Calculated properties

CuBaSi (space group P2₁3) / DFT (r2SCAN) / net magnetic moment: 0.00 μB/atom